Simulation summary

When AlRhH6 (space group R-3m, No. 166) is calculated with HSE06 (remark: doubtful: it includes the strain energy of another functional's geometry), the ΔH_f is 0.2 eV per atom. We ran SCAN+rVV10 on Cs3Ag2Cl3IBr (space group I-4m2, No. 119) (remark: doubtful: it includes the strain energy of another functional's geometry) and found that its ΔH_f is -1.5 eV per atom. When Sn3Se4 (space group P2_1/c, No. 14) is calculated with r2SCAN (remark: doubtful: it includes the strain energy of another functional's geometry), the ΔH_f is -0.3 eV per atom. When WPt5 (space group P4/mmm, No. 123) is calculated with optB86b-vdW (remark: doubtful: it includes the strain energy of another functional's geometry), the ΔH_f is -0.1 eV per atom. We ran SevenNet-l3i5 (machine-learned potential) on Fe7Cu (space group Fm-3m, No. 225) and found that its ΔH_f is 0.1 eV per atom. We ran HSE06 on ordered AlP0.5Sb0.5 (space group Pmc2_1, No. 26) and found that its ΔH_f is -0.5 eV per atom. When ZnMgSe2 (space group P1) is calculated with r2SCAN, the ΔH_f is -1.1 eV per atom. We ran SevenNet-l3i5 (machine-learned potential) on Ta4N5 (space group I4/m) and found that its ΔH_f is -1.1 eV per atom. We ran PBEsol on Ba4NiSbO8 (space group Cmmm) and found that its ΔH_f is -2.3 eV per atom. When PbSiCSn (space group Pmm2, No. 25) is calculated with HSE06 (remark: doubtful: it includes the strain energy of another functional's geometry), the ΔH_f is 0.7 eV per atom. When V3Hf3GeSi2 (space group P-62m, No. 189) is calculated with optB86b-vdW (remark: doubtful: it includes the strain energy of another functional's geometry), the ΔH_f is -0.2 eV per atom. When Zn5Hg2Se7 (space group R3m) is calculated with r2SCAN, the ΔH_f is -0.6 eV per atom. We ran WC on Mg2Sb2O7 (space group C2/m, No. 12) (remark: doubtful: it includes the strain energy of another functional's geometry) and found that its ΔH_f is -1.8 eV per atom. We ran HSE06 on SrSb2 (space group P2_1/m, No. 11) (remark: doubtful: it includes the strain energy of another functional's geometry) and found that its ΔH_f is -0.7 eV per atom. We ran PBEsol on Ca3Cu2Zn2P4 (space group P-3m1) and found that its ΔH_f is -0.8 eV per atom. When Ti3Co5Al4 (space group Pmm2, No. 25) is calculated with r2SCAN (remark: doubtful: it includes the strain energy of another functional's geometry), the ΔH_f is -0.4 eV per atom. When Ni2Ag2Cu3Al3 (space group Cm, No. 8) is calculated with r2SCAN, the ΔH_f is -0.1 eV per atom. We ran AM05 on HfCr4In3 (space group P4/mmm, No. 123) (remark: doubtful: it includes the strain energy of another functional's geometry) and found that its ΔH_f is 0.4 eV per atom. We ran PBEsol on Pt10PbSi (space group Pmmm, No. 47) and found that its ΔH_f is -0.1 eV per atom. When MgZn2S2Se (space group I4mm, No. 107) is calculated with PBEsol, the ΔH_f is -0.8 eV per atom. When AlSH (space group P-6m2, No. 187) is calculated with TM, the ΔH_f is -0.2 eV per atom. When Ca2CdTe3 (space group Immm, No. 71) is calculated with PET-OMAD-S (machine-learned potential), the ΔH_f is -1.2 eV per atom. We ran LDA on Ti5Ir (space group Cmmm) (remark: doubtful: it includes the strain energy of another functional's geometry) and found that its ΔH_f is -0.4 eV per atom. We ran RPA@r2SCAN on ScPt2Cd (space group P4/mmm, No. 123) (remark: doubtful: it includes the strain energy of another functional's geometry) and found that its ΔH_f is -0.9 eV per atom. When Hf2TiN (space group Cmmm, No. 65) is calculated with RPA@r2SCAN, the ΔH_f is -0.8 eV per atom. When Ga4Al3P3Sb4 (space group R3m, No. 160) is calculated with r2SCAN, the ΔH_f is -0.3 eV per atom. When CsCdBiBr6 (space group P-31c) is calculated with PBEsol+D3(BJ) (remark: doubtful: it includes the strain energy of another functional's geometry), the ΔH_f is -1.4 eV per atom. When BaPb2Hf3O9 (space group Cmmm, No. 65) is calculated with MACE-MPA-0 (machine-learned potential), the ΔH_f is -3.0 eV per atom. We ran PBEsol on AuIn5 (space group Cmmm) and found that its ΔH_f is 0.0 eV per atom. We ran HSE06 on K4ThS4 (space group C2/m, No. 12) and found that its ΔH_f is -1.6 eV per atom. When In4S2Se3Te (space group Pm, No. 6) is calculated with LDA, the ΔH_f is -0.5 eV per atom. We ran BEEF-vdW on GdCu2Ge2 (space group I4/mmm, No. 139) (remark: doubtful: it includes the strain energy of another functional's geometry) and found that its ΔH_f is -0.5 eV per atom.